Q: What does r2SCAN meta-GGA give for an O atom (neighbours Ga at 1.82 Å (which has 4 O), In at 2.10 Å (5 O), In at 2.25 Å (6 O); 2.72 Å from the defect) at interstitial H (charge -1; as H on metal; nearest metals In at 1.8 Å, In at 1.9 Å, In at 2.6 Å, Zn at 3.2 Å and In at 3.6 Å) in melt-quenched amorphous InGaZnO4 (quench rate 270 K/ps) (remark: not checked against measurements; a learned potential made the glass; usually not the lowest form at this charge; without the cell's charged background, about 0.2 eV higher per unit of positive charge; with the core hole its sign may differ)?
A: The initial-state O 1s core-level binding energy shift relative to the O average in the defect-free film is -0.12 eV and the initial-state ΔBE(O 1s) vs. the same atom without the defect is -0.35 eV.